{"formula": "In4ISe2S", "sg": "Cm", "case": "under 2 GPa", "xc": "LDA", "theoretical band gap Eg [eV]": 0.00}
{"formula": "In2BiLaO6", "sg": "P-3m1", "xc": "PBEsol", "mean atomic volume [Å3/atom]": 15.3}
{"formula": "cobalt disilicide", "sg": "P6/mmm", "xc": "WC", "remark": "doubtful", "maximum local spin moment [Bohr magnetons]": 0.001}
{"formula": "InGaNAs", "sg": "Pm", "case": "-0.5% biaxial strain in the (001) plane", "xc": "MACE-MPA-0 (machine-learned potential)", "strain energy per atom [meV per atom]": 0.365, "average in-plane stress (tensile positive) [GPa]": -0.601}
{"formula": "AlGa2P3", "sg": "Imm2", "case": "[001]–[100] shear strain: +6.75%", "xc": "PBE", "remark": "without LO-TO splitting", "ω_max(Γ) [cm⁻¹]": 436}
{"formula": "Nb3AsP2", "sg": "Cm", "case": "+4.5% biaxial strain in the (001) plane", "xc": "PBEsol", "DOS within ~0.4 eV of EF [states/eV per atom]": 0.308, "strain energy per atom [meV per atom]": 57.91, "average in-plane stress (tensile positive) [GPa]": 12.60}
{"formula": "RuMgO3", "sg": "R-3", "xc": "LDA", "theoretical band gap Eg [eV]": 0.00}
{"formula": "ordered Cd0.2Zn0.8Se", "sg": "I-4m2", "case": "[110]–[001] shear strain: +0.75%", "xc": "Stillinger-Weber (force field)", "strain energy per atom [meV per atom]": 0.128, "shearing stress [GPa]": 0.225}